r2SCAN+rVV10 gives perovskite BaTiO3 with 3 Sn for Ti in 8 formula units (one quasi-random cell, stress-free, space group Cm, pseudocubic axes a ≤ b ≤ c) (remark: this method missed its lab check) a ratio of the soft-mode dielectric strength to the ionic permittivity along a of 0.25.